{"formula": "amorphous SiO2 with 4.1 OH per nm²", "case": "reaction O-[C5H13O2Si]* + RuCp2 → O-Ru(C5H5)* + [C5H13O2Si]C5H5 (RuCp2 = bis(cyclopentadienyl)ruthenium) at a full inhibitor layer of trimethoxy(propyl)silane (bound by Si(nPr)(OMe)3 + H* → SiC5H13O2* + CH4O; 2.8 per nm²), 1.45 nm² cell, gas at 10 Pa", "xc": "transition-state theory on r2SCAN+rVV10", "remark": "not checked against measurements; from a constrained structure, not a true saddle; one patch of a glass that a learned potential made; the slab has a lower form; with estimated vibrations", "Arrhenius activation energy at 250 °C, relative to the adsorbed state [eV]": 5.24, "log10 of the first-order pre-exponential factor for reaction of the adsorbed species in s⁻¹ at 250 °C": 11.6, "lg(k/s⁻¹) for the reaction starting from the adsorbed state, 250 °C": -39.0, "log10 of the probability of reaction per gas-surface collision at 250 °C": -51.4}